We ran GGA-PBEsol on HfRuMoN3 (I4mm) (on the lattice of HfTiMoN3) and found that its calculated band-gap energy is 0.00 eV.
We ran MACE-MPA-0+D3(BJ) (machine-learned potential) on cubic perovskite LaScO3 (Pm-3m) and found that its relative total energy (I4/mcm phase taken as zero) is 147.5 meV/atom.
We ran GGA-PBEsol on TiMo3Ge8 (Pm) (-2% uniaxial strain along [100]) and found that its unit-cell parameter a is 6.243 Å, its lattice parameter b is 3.441 Å, its c lattice constant is 8.673 Å, its density ρ is 8.171 g/cm^3, its ⟨d_NN⟩ is 2.579 Å and its shortest Mo–neighbor distance in the first coordination shell is 2.553 Å.
We ran GGA-PBE on Al3P2As (Pmm2) (strained +1.2% in shear between [001] and [100]) and found that its minimum optical phonon frequency ω_min at the Γ point (imaginary modes negative) is 75.94 cm⁻¹.
When half-Heusler YPtSb (-1% isotropic strain within the (001) plane) is calculated with GGA-PBEsol (remark: without LO-TO splitting), the top zone-centre optical mode is 192 cm⁻¹.
When Li2TaNbO6 (Fm-3m) (at 5 GPa) is calculated with HSE06@PBE, the calculated E_g^dir is 3.887 eV.
We ran GGA-PBEsol on Hg2PH (R3m) and found that its N(E) within ~0.2 eV of E_F is 0.330 states/eV per atom and its ⟨v_F⟩ is 5.188 10⁵ m/s.
When the cesium scandium thallium chloride Cs2ScTlCl6 (Fm-3m) (-0.8% isotropic strain within the (001) plane) is calculated with LDA, the cell volume per atom is 30.4 Å3/atom.
We ran GGA-PBE on PbSiGe2 (Pmm2) (cell parameters taken from SnSiGe2) and found that its calculated band-gap energy is 0.00 eV.
When the indium gallium aluminum nitride InGaAlN3 (P3m1) is calculated with PET-OMat-S (machine-learned potential), the single-crystal elastic constant C44 is 73.77 GPa, the ν_H is 0.260, the Vickers hardness (empirical model) is 13.13 GPa, the longitudinal sound velocity v_l (polycrystalline) is 6.985 km/s, the speed of sound (shear waves, polycrystal) is 3.975 km/s and the elastic Debye temperature θ_D is 563.1 K.
We ran GGA-PBE on HfSiGe2 (R3m) and found that its cell volume per atom is 25.3 Å3/atom.
We ran LDA on the copper tin oxide CuSnO2 (P4mm) (+3% isotropic strain within the (001) plane) and found that its N(E) within ~0.2 eV of E_F is 0.528 states/eV per atom, its ⟨v_F⟩ is 2.918 10⁵ m/s, its E(ε) − E(0) is 18.13 meV/atom and its average in-plane normal stress (+ tensile, − compressive) is 6.174 GPa.